First-principles data

Ta2V3Ge (space group R-3m) by mBEEF => formation energy per atom -0.26 eV per atom
TaMoZn₄ (space group F-43m) by rMS-RPBEl => D(E) averaged from about 0.2 eV below to about 0.2 eV above EF 0.408 states/eV per atom
FeBiO₄ (space group Cmmm) by HISS => maximum site-projected spin moment 4.283 μB
ordered Ba₀.₅Sr₁.₅Ag₂Se₃ (space group Cm) by HSE06 => calculated energy band gap 1.84 eV